First-principles data

1. Ba2Pd3Ag14 (R-3m), (10-11) surface: r2SCAN work function φ 3.4 eV
2. (112) TiRu4AlSi2 surface (P4/mmm): r2SCAN work function φ 4.6 eV
3. (111) Mg3Cu2 surface (P4/mbm): r2SCAN work function φ 3.9 eV
4. (30-31) WRh3 surface (P63/mmc): r2SCAN work function φ 4.9 eV
5. ScRu2B2 (Fddd), (110) surface: r2SCAN work function φ 5.0 eV
6. (21-1) Ni5Ge3 surface (C2/c), spin-restricted: r2SCAN work function φ 4.8 eV
7. (0001) Ti5Si2N8 surface (P-3m1): r2SCAN work function φ 5.1 eV
8. (103) YNi4P4 surface (P4/mmm), spin-restricted: r2SCAN work function φ 4.4 eV